Computed values

ScRh4Ga3 [R-3m], neutral Ga vacancy (14-fold site), 32-atom cell, from the pure elements
functional: DFT-r2SCAN
defect formation enthalpy ΔH<sub>f</sub>: 2.12 eV

HfTi<sub>4</sub>Se<sub>5</sub>Te<sub>5</sub> [P3m1], neutral Ti monovacancy (V<sub>Ti</sub>) (site 2 of 4), 45-atom host supercell, chemical potentials taken from the elemental phases
functional: rev-vdW-DF2
defect formation enthalpy ΔH<sub>f</sub>: 5.71 eV

Ga<sub>3</sub>PAs<sub>2</sub> [C222<sub>1</sub>], neutral antisite P on the As sublattice (P<sub>As</sub>) (site 2 of 2), 24-atom host supercell, chemical potentials taken from the elemental phases
functional: DFT-PBEsol
defect formation enthalpy ΔH<sub>f</sub>: -0.14 eV

K2ScRuO6 [Fm-3m], neutral Sc-on-K antisite, 40-atom cell, from the pure elements
functional: mBEEF
remark: doubtful: it includes the strain energy of another functional's geometry
defect formation enthalpy ΔH<sub>f</sub>: -4.71 eV